[HSE06+D3] TiAs2O6F2 [P-3m1]: theoretical band gap = 4.28 eV
[M08-SO] tetragonal Ag2 Mg1 Si1 Te4 [I-42m, no. 121], -0.5% uniaxial strain along [110]: theoretical band gap = 3.00 eV
[HSE06] rhombohedral Ag1 S7 Sc5 Se1 [R3m, no. 160]: theoretical band gap = 2.47 eV
[DD-r2SCANH] trigonal Mg2 Pb1 S4 Zn1 [P3m1, no. 156], on the lattice of Mg2HgZnS4: theoretical band gap = 2.58 eV
[r2SCAN0] BaGa2HfO6 [P4/mmm]: theoretical band gap = 4.19 eV
[MN12-SX] cubic Na1 O12 Pb4 Ta3 [Im-3m, no. 229], on the lattice of NaBa4Ta3O12: theoretical band gap = 3.65 eV
[HSE06] PbSiTeO6 [P-6c2]: theoretical band gap = 3.92 eV
[HSE06] Cd3Zn4SSe6 [Cm]: theoretical band gap = 1.91 eV
[GW (G₀W₀@r2SCAN)] hexagonal Mg1 O3 Pt1 [P6_322, no. 182]: theoretical band gap = 3.79 eV
[HSE03] orthorhombic Mg1 Pb3 S3 Se1 [Pmmm, no. 47]: theoretical band gap = 0.22 eV
[HSE06] delta-Pd2Al3 [P-3m1, no. 164], +2% uniaxial strain along [1-100]: theoretical band gap = 0.00 eV
[WC] tetragonal Au1 Cr1 Pt6 [P4/mmm, no. 123], no spin: theoretical band gap = 0.00 eV
[PBEsol] tetragonal PtF4 (platinum tetrafluoride) [I4_1md, no. 109], +1.5% uniaxial strain along [110], other dimensions held: theoretical band gap = 1.31 eV
[HSE06] fluorite-type PtSn2, +6.75% shear strain between [110] and [001]: theoretical band gap = 0.00 eV
[HSE06] trigonal Al2 As1 B1 N2 [P3m1, no. 156]: theoretical band gap = 0.00 eV
[SOGGA] TaB [Cmcm], +1% biaxial strain in the (001) plane: theoretical band gap = 0.00 eV [experiment: unstrained TaB (Cmcm): band gap 0 eV (a metal, no gap)]
[HSE06] tetragonal Ag5 Mg1 Sr1 [I-4m2, no. 119], +1% biaxial strain in the (001) plane, other dimensions held: theoretical band gap = 0.00 eV
[HSE06] cubic Ca1 Ni1 O3 [Pm-3m, no. 221]: theoretical band gap = 0.00 eV
[DD-RSH-CAM] tetragonal As5 B4 Sc1 [I-4, no. 82]: theoretical band gap = 1.66 eV
[LDA] trigonal Cd4 S1 Te3 [P3m1, no. 156] (remark: doubtful: the gap is so narrow that the bands may be crossed or inverted): theoretical band gap = 0.08 eV
[HISS] Ca4ZnCu5Al2 [Amm2]: theoretical band gap = 0.00 eV
[HSE06] monoclinic Ag1 Cu2 In5 [Cm, no. 8], -2.4% biaxial strain in the (001) plane: theoretical band gap = 0.00 eV
[mBEEF] tetragonal Ge2 La1 Mn1 Pt1 [I-4m2, no. 119], -3% biaxial strain in the (001) plane: theoretical band gap = 0.00 eV
[HSE06] orthorhombic Lu1 Se2 [Pmmn, no. 59]: theoretical band gap = 0.00 eV